According to r²SCAN, MgZnO2 (Pmc21) with F on 1.56% of the O sites (6.6×10²⁰ cm⁻³) (ordered alloy, periodic array of neutral dopants, site beside 2 Mg and 2 Zn, at the undoped r2SCAN lattice, site symmetry m, no spin-orbit coupling) (remark: not checked against measurements; another form is close in energy, and other methods may prefer it) has a dopant-induced energy shift of the lowest-lying state split from the valence-band edge of -0.059 eV, a spectral weight (SW) of the lowest of the levels split from the top of the valence band of 29 %, a shift caused by doping in the second lowest of the levels split from the top of the valence band of 0.020 eV and a VBM spectral weight (second split component from the bottom) of 62 %.